Calculated properties

TiPt2Zn2 (C2/m), (001) surface, 13.3 Å film
functional: PBEsol
specific surface energy: 1.50 J/m^2